Computed values

We ran r2SCAN-D4/SMD//B3LYP-D4 on Si(OSiH3)2F–OSiH3 + H2O (aqueous Si–O cleavage assisted by HF, SiO2 cluster model) (3 additional explicit H₂O, etchant at 1 mol L⁻¹, alternative pathway (associative) rather than the lowest found) (remark: this method missed its lab check) and found that its Gibbs energy barrier at 25 °C (largest rise from the reactants or any minimum reached first) is 62.9 kJ/mol.
We ran transition-state theory on r2SCAN+rVV10 on the etch step (*O)Si(OH)3 + H2O(g) → *OH + Si(OH)4(g) (H2O breaking the last Si-O back bond; once the site has reacted with 1 H2O) on OH-covered amorphous SiO2 (4.1 nm⁻²) (initial first coordination shell of one Si: four O neighbors at 1.61, 1.62, 1.63, 1.64 Å, in-plane cell area 1.45 nm²) (remark: this method missed its lab check on barriers; a higher saddle may lie on the way; one patch of a glass that a learned potential made; one site of one small amorphous model; the surface is metastable, as it has a lower form) and found that its log10 of the rate of crossing the barrier in s⁻¹ (from the gas at 1 Torr, per free site, 250 °C) is -6.1, its log10 of the rate of crossing the barrier in s⁻¹ (from the gas at 1 Torr, per free site, 600 °C) is -2.8, its log10 of the rate constant of crossing the barrier in s⁻¹ (from the adsorbed state, 25 °C) is -13.2, its log10 of the rate constant of crossing the barrier in s⁻¹ (from the adsorbed state, 250 °C) is -2.1 and its log10 of the rate constant of crossing the barrier in s⁻¹ (from the adsorbed state, 600 °C) is 3.7.
When a free-standing (0001) nanofilm (thickness 4.97 nm) of tungsten monocarbide in P-6m2, #187 (conduction along [11-20] at 300 K, 35 layers of atoms, each face ending in tungsten) is calculated with RPBE on rescaled r2SCAN geometries (remark: not checked against measurements; its bands differ slightly from the self-consistent ones), the ballistic conductance per width (Fermi level shifted by -0.2 eV) is 25.1 G₀/nm, the ballistic conductance per width (Fermi level shifted by -0.1 eV) is 22.4 G₀/nm, the ballistic conductance per width (Fermi level shifted by +0.1 eV) is 16.5 G₀/nm and the ballistic conductance per width (Fermi level shifted by +0.2 eV) is 14.6 G₀/nm.
When a substrate-free HfO2 film with a thickness of 8 cation layers, cut parallel to the (101) plane of the polar Pca21 crystal (polar direction c, 36 Å² surface cell with 1 H⁺ attached to the negative face and 1 F⁻ to the positive face) is calculated with r2SCAN+rVV10 (remark: not checked against measurements), the mean cation Bader charge in cation layer 1 (counted from the polarization's positive face) is 2.61 e, the mean cation Bader charge in cation layer 2 (counted from the polarization's positive face) is 2.66 e, the mean cation Bader charge in cation layer 3 (counted from the polarization's positive face) is 2.67 e, the mean cation Bader charge in cation layer 4 (counted from the polarization's positive face) is 2.66 e, the mean cation Bader charge in cation layer 5 (counted from the polarization's positive face) is 2.66 e and the mean cation Bader charge in cation layer 6 (counted from the polarization's positive face) is 2.66 e.